With r2SCAN, we obtain for ZnGeWO6 (space group P312) a bulk elastic modulus of 156 GPa.